First-principles data

We ran HSE on an As dangling bond (backed by three Ga) near the interface of HfO2 on GaAs(110) (1.2 Å into the GaAs from interface 2, the lower (110) face of GaAs against HfO2, total charge +1, reaction: As-H + H in a bond of the channel → bare As + H2) (remark: one path at one site in one model; the bonds that change differ from those named; the end was held apart, and is no minimum; the H2 is bound to the site; the products have a lower arrangement; a lower spin state wasn't relaxed; not checked against measurements) and found that its final-state energy minus the summed energies of the lone neutral dangling bond, gas-phase H₂ and a hole at the GaAs valence band edge is 0.77 eV.